First-principles data

Within HSE, ScVO4 (scandium orthovanadate) (space group Cmcm, no. 63) is found to have a magnetic moment of 0.00 μB per atom.
Within the study of a defect (r2SCAN, against HSE06's band edges, with one trapped carrier's self-interaction removed), a boron substitutional on silicon (B_Si) in SiS2 (silicon(IV) sulfide) (space group I-42d, no. 122) is found to have a dopant's formation energy in mid-gap of 0.59 eV.
Within r²SCAN, Na7Be8MnSiO4(AsO4)7 (space group I-4) is found to have a density of 3.39 g/cm³, an energy above competing phases of 20 meV/atom and a cohesive energy of 4.95 eV/atom.
Cl8 Ge1 H8 S8 Zn7 (space group P1, no. 1) (gap: HSE06) was studied in the Bethe-Salpeter equation (on r2SCAN's bands, from HSE06's gap), where its photon energy of the first bright exciton (counted from HSE06's gap) equals 3.32 eV.
F1 Mo3 O35 Sc17 Tc1 (space group P1, no. 1) was studied in r²SCAN (remark: the magnetic order is undecided), where its magnetic moment equals 0.00 μB per atom.
Interstitial H in Mg15SnTe16 (space group I-43m) was studied in r2SCAN, against HSE06's band edges, where its defect's acceptor level, above the valence-band top equals 0.86 eV, its defect's deepest level, from the nearer band edge equals 0.86 eV and its formation energy of interstitial H⁺ at the valence-band top equals 1.13 eV.
MgFeO2 (magnesium iron oxide) (space group P2_1/c, no. 14) was studied in r2SCAN+U, where its density equals 4.77 g/cm³ and its energy above competing phases equals 14 meV/atom.
Within r²SCAN, PbO (lead monoxide) (space group Cmcm, no. 63) is found to have a density of 7.49 g/cm³, an energy above competing phases of 21 meV/atom and a cohesive energy of 4.03 eV/atom. Experiment gives PbO (phase not stated) a density of 9.53 g/cm³ (specific gravity; yellow lead oxide, sold as litharge) and a cohesive energy of 662 kJ/mol (heats of formation).
Ba2Ag2CdTe2SeF2 (space group Imm2) was studied in r²SCAN, where its magnetic moment equals 0.00 μB per atom.
Within r2SCAN, with faces that a learned potential relaxed and DFT didn't, K5 Se2 Te1 (space group I4/m, no. 87) is found to have a formation energy of a 5 nm particle, from slabs that a learned potential relaxed and DFT didn't of -1.134 eV per atom.
yavapaiite-type BaMo(PO4)2 was studied in r2SCAN+U, where its magnetic moment equals 0.00 μB per atom.
Within r2SCAN, with faces that a learned potential relaxed and DFT didn't, CsHf6Zr3N12 (cesium hafnium zirconium nitride) (space group P31m, no. 157) is found to have a formation energy of a 5 nm particle, from slabs that a learned potential relaxed and DFT didn't of -1.582 eV per atom.
CsCuHfTe3 (cesium copper hafnium telluride) (space group Cmcm, no. 63) was studied in r2SCAN+rVV10, where its formation energy equals -0.93 eV per atom.
Within HSE06+D3, Bi2Sn2S5 (bismuth tin sulfide) (space group P-3m1, no. 164) is found to have a calculated least direct gap of 0.69 eV, a calculated band gap with spin-orbit coupling of 0.16 eV, a density of 6.22 g/cm³ and an energy above competing phases of 70 meV/atom.
Li2Mg2O3 (lithium magnesium oxide) (space group R-3m, no. 166) was studied in HSE, where its calculated band gap equals 6.64 eV.
Within RPBE, intermetallic PtPb(10-10) surface (space group P6_3/mmc, no. 194) is found to have an adsorption energy of H by RPBE of -0.43 eV.
Ga2 P1 Sb1(211) surface (space group I-42d, no. 122) was studied in r²SCAN, where its surface energy equals 0.74 J/m².
LiZr3Ni2N (lithium zirconium nickel nitride) (space group Fd-3m, no. 227) was studied in GGA-PBEsol, where its shear modulus equals 69 GPa and its Young's modulus equals 180 GPa.
Ni2CuIn6 (space group I4/mcm) was studied in r²SCAN, where its bulk modulus equals 82 GPa.
Be3 Se2 Te1 (space group Cmc2_1, no. 36) was studied in r2SCAN+rVV10, where its magnetic moment equals 0.00 μB per atom.
Al3 As1 S3 (space group Cmc2_1, no. 36) was studied in r²SCAN, where its volume equals 22.5 Å³ per atom.
Within r2SCAN+rVV10, Ta5Se2 (tantalum selenide) (space group I4/mmm, no. 139) is found to have a density of 13.42 g/cm³, an energy above competing phases of 1 meV/atom, a cohesive energy of 7.19 eV/atom and a states at Fermi level of 0.60 per eV per atom.
SrHfTeO6 (space group P312) was studied in r²SCAN, where its bulk modulus equals 97 GPa.
Ba2Cd2As2S (space group R-3m) was studied in r2SCAN+rVV10, where its shear modulus equals 29 GPa and its Young's modulus equals 73 GPa.